Formula	System	Theory	Substitution energy [eV]
delta-Al3Pd2	Be dopant on a Pd site (BePd), 1 in every 18 substituted	MACE-MPA-0 (machine-learned potential)	2.1